Calculated properties

Task: estimate the r²SCAN+rVV10 result for an isolated Cl adatom on the fully condensed, siloxane-capped α-quartz SiO2(0001) surface.
Answer: closest O separation at the diffusion saddle point (lowest-barrier hop) 3.10 angstrom, Δz from the clean surface's topmost atom, at the saddle point of the hop with the lowest activation energy 2.64 angstrom, Bader charge at the saddle point of the lowest-barrier hop -0.02 e and magnitude of the Hirshfeld atomic spin population N↑ − N↓ of the adatom at the easiest hop's saddle point 0.95 μB

Task: estimate the optB88-vdW//rev-vdW-DF2 result for the reaction Al(C2H5)3Cl* → Al(C2H5)2Cl* + C2H5* on Al-terminated D023-ZrAl3(110) (remark: the same calculation in rev-vdW-DF2 missed its lab check).
Answer: reaction barrier measured from the adsorbed reactant 0.47 eV

Task: estimate the r²SCAN result for an O atom (bonded to 1 In and 2 Ga; 3.84 Å from the defect) (the higher in shift of 2 such) at an O vacancy with one H 2.4 Å away (charge -1; as H on metal; the missing O was bonded to 1 In and 2 Ga; the metals nearest to the vacant site are Ga at 1.3 Å, In at 1.9 Å, Ga at 2.2 Å, Ga at 3.6 Å and In at 3.6 Å) in amorphous In-Ga oxide (In:Ga = 1:1) (remark: not checked against measurements; a learned potential made the glass; metals trap two of the electrons, and in HSE06 such forms are almost never as stable as charge +1; without the cell's charged background, about 0.2 eV higher per unit of positive charge; with the core hole its sign may differ).
Answer: initial-state ΔBE(O 1s) vs. the O mean in the defect-free film 0.43 eV and initial-state O 1s core-level binding energy shift relative to the same atom in the defect-free structure 0.69 eV

Task: estimate the r²SCAN result for an O atom (bonded to 2 In and 1 Zn; to 2 In and 2 Zn without the defect; 3.47 Å from the defect) at an O vacancy (charge +2; the missing O was bonded to 1 In and 3 Zn; nearest metals In at 1.9 Å, Zn at 2.2 Å, Zn at 2.6 Å, Zn at 3.0 Å and Zn at 3.3 Å) in amorphous ternary oxide containing indium and zinc in a mole ratio of 1 to 1 (remark: not checked against measurements; a learned potential made the glass; includes a lasting rearrangement of the glass; without the cell's charged background, about 0.2 eV higher per unit of positive charge; with the core hole its sign may differ).
Answer: initial-state ΔBE(O 1s) vs. the O mean in the defect-free film -0.25 eV and initial-state O 1s core-level binding energy shift relative to the same atom in the defect-free structure -0.38 eV

Task: estimate the r²SCAN+rVV10 result for three-coordinated Si defect (2 × Si, 1 × O neighbors) near the interface of Si(001) with SiO2 (1.2 Å into the Si from interface 1, total charge 0, reaction: Si• + NH3 → Si-NH2 + H) (remark: one path at one site in one model; the bonds that change differ from those named; the released atom ends up bonded, not free; only one step of a longer route, starting from an intermediate; the products have a lower arrangement; not checked against measurements).
Answer: E_a,rev 0.37 eV

Q: What does HSE give for the V_In–Si_Ga center in InGaZnO4 (IGZO) (P2/m) (ordered-cation cell, In site, coordination number 6 (O), d_avg = 2.19 Å, M = 1 μB (q = -1), M = 0 μB (q = -2))?
A: The (-1/-2) double acceptor level above the valence band is 1.24 eV and the (-1/-2) double acceptor level below the conduction band is 1.78 eV.

Q: What does PBEsol ΔSCF on HSE06 geometries give for an O atom (bonded to 4 Hf at 2.07 to 2.78 Å; 4.7 Å from the defect's centre; 4.0 Å into the amorphous HfO2 from the interface) at an O vacancy (charge +2; 0.4 Å into the amorphous HfO2 from the interface) in a stack of a-HfO2/a-In3GaZn2O8 stack (remark: atoms' shifts narrowly missed their lab check; one small model of the interface; includes a wider rearrangement of the stack; atoms move off their sites)?
A: The ΔE_B(O 1s) referenced to the average line position inside the a-HfO2 layer without the defect is 0.38 eV, the ΔE_init(O 1s) relative to the mean binding energy inside defect-free a-HfO2 is 0.47 eV and the O 1s final-state shift, referenced to the mean peak position in the interior of the pristine amorphous HfO2 is -0.09 eV.

Q: What does harmonic transition-state theory on RPBE//rev-vdW-DF2 give for the reaction Ru(hfac)2(CO)2* → Ru(hfac)(CO)2* + hfac* on Ru(0001) precovered with 3.8 NH per nm² (1.59 nm² cell, hfac: hexafluoroacetylacetonate) (remark: any barrier to entering the layer is left out; DFT didn't follow the whole path; may be too fast, as any rise to the separated fragments isn't counted)?
A: The base-10 logarithm of the reaction probability per incident gas molecule at 300 °C, if not blocked by the layer is -21.4.

Task: estimate the r²SCAN result for the Zn_Al–S_N center in wurtzite aluminum nitride (charge state 0).
Answer: ⟨q_Bader⟩ over 2 N atoms at 2.4 Å from the defect centre -2.23 e, Bader charge on a single N atom at 2.5 Å from the defect centre -2.24 e, ⟨q_Bader⟩ over 3 Al atoms at 2.8 Å from the defect centre 2.39 e, Bader charge on a single N atom at 3.0 Å from the defect centre -2.41 e, ⟨q_Bader⟩ over 2 Al atoms at 3.2 Å from the defect centre 2.42 e and ⟨q_Bader⟩ over 2 Al atoms at 3.6 Å from the defect centre 2.41 e

Task: estimate the PBEsol ΔSCF on r²SCAN+rVV10 geometries result for a surface C atom (bonded to 3 C, and to Cl of the adsorbate; 0.1 Å above the adsorbate-free surface's top heavy atom) beside reacted BCl3 (split into BCl2 (on C) and Cl (on C)) on clean diamond(100) in the symmetric-dimer (2×1) structure (adsorption density 0.99 nm⁻²) (remark: its lab check passed, but had no case like this; other products may be lower).
Answer: BE(C 1s) relative to E_vac of the surface prior to adsorption (single-line experimental calibration) 291.97 eV and C 1s core-level shift with respect to the substrate line 0.91 eV

Q: What does binary-encounter-Bethe (BEB) theory on G0W0 levels//ωB97X-D3(BJ) give for gaseous SiMeBr2 (name: dibromo(methyl)silicon) (remark: this method missed its lab check)?
A: The peak total electron-impact ionisation cross-section is 15.2 Å².

Task: estimate the r²SCAN ΔSCF on HSE06 geometries result for an O atom (bonded to 1 Si at 1.63 Å, 1 Hf at 2.08 Å and 1 Zr at 2.34 Å; 3.2 Å from the defect's centre; at the interface) at an O vacancy with added F (charge 0; spin moment 1 μB; 0.7 Å into the orthorhombic Hf0.5Zr0.5O2 from the interface) in a stack of o-phase Hf0.5Zr0.5O2(100) on an amorphous SiO2 layer (remark: atoms' shifts narrowly missed their lab check; one small model of the interface; the alloy is an ordered stand-in; the mean of any spin-split line).
Answer: O 1s core-level shift relative to the same atom in the defect-free structure -0.09 eV

Task: estimate the r²SCAN result for an O atom (bonded to 1 In and 2 Zn; to 2 In and 2 Zn without the defect; 2.80 Å from the defect) at an O vacancy with one H 2.7 Å away (charge -1; as H on metal; the missing O was bonded to 1 In, 1 Ga and 1 Zn; the metals nearest to the vacant site are Zn at 1.8 Å, In at 1.8 Å, In at 2.8 Å, In at 2.9 Å and Ga at 3.1 Å) in amorphous In-Ga-Zn oxide (In:Ga:Zn = 4:2:3) (remark: such values missed their lab check; a learned potential made the glass; metals trap two of the electrons, and in HSE06 such forms are almost never as stable as charge +1).
Answer: ¹⁷O quadrupole coupling constant (C_Q) -2.41 MHz and electric-field-gradient (EFG) asymmetry η 0.79

Q: What does HSE give for the H_i–Si_Sb center in gallium antimonide-I (ground-state configuration in each charge state) (remark: not checked against measurements)?
A: The formation energy relative to the unstrained crystal at -1.5% hydrostatic volume strain, defect charge 0 is -11 meV, the formation energy relative to the unstrained crystal at +1.5% hydrostatic volume strain, defect charge 0 is 10 meV, the formation energy relative to the unstrained crystal at -2% biaxial strain in the (001) plane, most stable orientation, defect charge 0 is -20 meV, the formation energy relative to the unstrained crystal at +2% biaxial strain in the (001) plane, most stable orientation, defect charge 0 is 13 meV, the change in defect formation energy at -1% strain under uniaxial stress along [110] for charge state 0, most favorable orientation is -14 meV and the change in defect formation energy at +1% strain under uniaxial stress along [110] for charge state 0, most favorable orientation is -7 meV.

Q: What does r²SCAN give for an O atom (bonded to 2 In and 1 Zn; to 3 In and 1 Zn without the defect; 2.75 Å from the defect) at an O vacancy (charge +2; the missing O was bonded to 3 In; nearest metals In at 2.3 Å, In at 2.4 Å, In at 2.4 Å, In at 3.2 Å and In at 3.5 Å) in amorphous In-Zn oxide (In:Zn = 5:1) (remark: not checked against measurements; a learned potential made the glass; without the cell's charged background, about 0.2 eV higher per unit of positive charge; with the core hole its sign may differ)?
A: The initial-state ΔBE(O 1s) vs. the O mean in the defect-free film is 0.05 eV and the initial-state O 1s core-level binding energy shift relative to the same atom in the defect-free structure is 0.23 eV.

Q: What does r²SCAN + T-matrix and Boltzmann transport give for the Nb_Ga defect in zinc-blende gallium(III) arsenide (F-43m) (1 × 10²⁰ cm⁻³ defects in the +1 charge state, 1 unpaired electron each, excluding scattering by free carriers) (remark: this method missed its lab check on dopants that give free carriers; the defect's scattering is probably a little low; leaves out scattering by the defect's spin or reorientation; sensitive to a small gap between the defect's levels)?
A: The lattice thermal conductivity at 300 K with a boundary scattering length of 20 nm is 5.37 W/m-K, the lattice thermal conductivity at 300 K with a boundary scattering length of 100 nm is 10.3 W/m-K and the lattice thermal conductivity at 300 K with a boundary scattering length of 1000 nm is 16.9 W/m-K.

Q: What does r²SCAN on r²SCAN+rVV10 geometries give for a surface Hf atom (bonded to 7 O; 1.8 Å below the adsorbate-free surface's top heavy atom) beside intact adsorbed AlMeCl2 on hydroxylated monoclinic HfO2(-111) surface (2.3 terminal OH/nm², 2.3 bridging OH/nm²) (adsorption density 0.76 nm⁻²) (remark: a bond of the surface opens)?
A: The Bader charge on Hf in the ground state is 2.67 e and the net Bader charge of the core-ionized hafnium atom, core-hole charge included is 2.82 e.

Q: What does transition-state theory with Eckart tunneling on r²SCAN-D4//ωB97X-D3(BJ) give for the vapor-phase protolysis SiCl(CH3)2(N(CH3)2) + HCl → SiCl2(CH3)(N(CH3)2) + CH4 (remark: the same calculation in ωB97M-V missed its lab check on rates)?
A: The log₁₀[k_∞(100 °C)/(cm³ molec⁻¹ s⁻¹)] is -33.3, the log₁₀[k_∞(200 °C)/(cm³ molec⁻¹ s⁻¹)] is -29.1, the log₁₀[k_∞(300 °C)/(cm³ molec⁻¹ s⁻¹)] is -26.3 and the log₁₀[k_∞(400 °C)/(cm³ molec⁻¹ s⁻¹)] is -24.4.

Q: What does HSE06 on r²SCAN+rVV10 geometries give for vacancy-compensated Ga-doped Pca2₁ Hf0.25Zr0.75O2, Ga on 6.25% of cation sites and vacancies on 1.56% of O sites (no applied stress, one quasirandom Zr23Hf7Ga2O63 supercell, single-domain homogeneous reversal, Pbcm-mediated, O crossing from one side of the cation planes to the other)?
A: The calculated E_gap (at the transition state) is 4.96 eV.

Task: estimate the CCSD(T)//ωB97X-D3(BJ) result for dissociative ionization of gas-phase TaF4(OH) by electron impact to give TaF3(OH)⁺ + F + 2e⁻ (remark: not checked against measurements).
Answer: thermochemical threshold E_th(0 K) 13.02 eV

Q: What does r²SCAN give for a Zn atom (bonded to 4 O and 1 H; to 4 O without the defect; 1.80 Å from the defect) at an O vacancy holding one H (charge +1; as H on metal; the missing O was bonded to 2 In and 1 Zn; nearest metals Zn at 1.8 Å, In at 2.1 Å, In at 2.6 Å, In at 3.7 Å and Zn at 3.8 Å) in amorphous ternary oxide containing indium and zinc in a mole ratio of 2 to 1 (remark: such values missed their lab check; a learned potential made the glass; includes a lasting rearrangement of the glass)?
A: The zinc-67 quadrupolar coupling C_Q is 19.3 MHz and the electric-field-gradient (EFG) asymmetry η is 0.45.

Task: estimate the ωB97M-V/C-PCM//B3LYP-D4 result for Si–O bond hydrolysis of Si(OH)2F-OH in water (associative pathway in pure water, 3 extra explicit H2O) (remark: this method missed its lab check; in ωB97M-V/SMD it lies below a neighboring minimum, so is no barrier from that side).
Answer: Gibbs free energy change at 25 °C from the isolated reactants to the third transition state (transfer of hydrogen) 46.6 kJ mol⁻¹

Q: What does rev-vdW-DF2//r²SCAN+rVV10 give for the reaction Zr* + 4 F* + 3 SiBr4(g) → Zr vacancy + ZrFBr3(g) + 3 SiFBr3(g) at a top Zr atom (originally bonded to 6 F) on ZrF4 in amorphous form (simulation cell with a 1.39 nm² cross-section parallel to the surface) (remark: r2SCAN+rVV10 missed its lab check on which materials etch; one site of one small amorphous model)?
A: The total reaction energy per atom removed is 1.61 eV.

Q: What does r²SCAN give for InAlP2 (P-4m2) with Be on 6.25% of the In sites (6.8×10²⁰ cm⁻³) (ordered alloy, periodic array of neutral dopants, at the undoped r2SCAN lattice, no spin-orbit coupling) (remark: the same calculation in HSE06 missed its lab check)?
A: The calculated dopant-induced band-gap change ΔE_g between host-derived band edges is 0.018 eV.